Calculated properties

With DFT-PBEsol, we obtain for NbRh8 in I4/mmm (remark: without LO-TO splitting) a highest phonon wavenumber at q = 0 (without LO–TO splitting) of 234 cm^-1.
Measurements on bulk U2PtC2 (tetragonal, I4/mmm) find a band gap of 0 eV (a metal, no gap). With DFT (LDA), we obtain for U2PtC2(110) surface in #139 (7.4 Å thick) a calculated VBM–CBM gap of 0.0 eV.